DFT results

According to DFT-LDA, w-AlN:B with B at 16.7% of cation sites ((0001)-oriented film at +1% epitaxial strain, biaxial, one Al40B8N48 special quasirandom structure, uniform switching through the hexagonal layered (h-BN-type) phase) (remark: the same calculation in r2SCAN+rVV10 missed its lab check; real films switch at far lower fields) has an intrinsic coercive field from the maximum slope of the switching path, forward of 34.7 MV/cm and a theoretical intrinsic coercivity from the steepest slope of the polarization-reversal path, backward of 34.4 MV/cm.